With binary-encounter-Bethe (BEB) theory on Hartree-Fock orbitals with an ωB97M-V threshold, we obtain for gaseous W(CO)(PH3) (name: carbonyl(phosphine)tungsten) (remark: not checked against measurements; Hartree-Fock's electronic state may differ from DFT's) a total electron-impact ionization cross section at 50 eV of 14.0 Å², a total electron-impact ionization cross section at 70 eV of 14.3 Å², a total electron-impact ionization cross section at 100 eV of 13.6 Å², a total electron-impact ionization cross section at 200 eV of 10.6 Å², a total electron-impact ionization cross section at 500 eV of 6.15 Å² and a total electron-impact ionization cross section at 1000 eV of 3.71 Å².
With binary-encounter-Bethe (BEB) theory on Hartree-Fock orbitals with an ωB97M-V threshold, we obtain for gaseous GaMe(OtBu) (name: (tert-butoxo)(methyl)gallium) (remark: not checked against measurements) a total electron-impact ionization cross section at 50 eV of 16.6 Å², a total electron-impact ionization cross section at 70 eV of 17.9 Å², a total electron-impact ionization cross section at 100 eV of 17.6 Å², a total electron-impact ionization cross section at 200 eV of 14.2 Å², a total electron-impact ionization cross section at 500 eV of 8.60 Å² and a total electron-impact ionization cross section at 1000 eV of 5.31 Å².
Calculations on gaseous SiF2(NiPr2) (name: (diisopropylamido)difluorosilicon) with binary-encounter-Bethe (BEB) theory on Hartree-Fock orbitals with an ωB97M-V threshold (remark: not checked against measurements) yield a total electron-impact ionization cross section at 50 eV of 19.1 Å², a total electron-impact ionization cross section at 70 eV of 21.0 Å², a total electron-impact ionization cross section at 100 eV of 20.9 Å², a total electron-impact ionization cross section at 200 eV of 17.2 Å², a total electron-impact ionization cross section at 500 eV of 10.4 Å² and a total electron-impact ionization cross section at 1000 eV of 6.35 Å².
Calculations on gaseous Si(NEt2)2 (name: bis(diethylamido)silicon) with binary-encounter-Bethe (BEB) theory on Hartree-Fock orbitals with an ωB97M-V threshold (remark: not checked against measurements) yield a total electron-impact ionization cross section at 50 eV of 27.2 Å², a total electron-impact ionization cross section at 70 eV of 28.8 Å², a total electron-impact ionization cross section at 100 eV of 28.0 Å², a total electron-impact ionization cross section at 200 eV of 22.1 Å², a total electron-impact ionization cross section at 500 eV of 12.9 Å² and a total electron-impact ionization cross section at 1000 eV of 7.78 Å².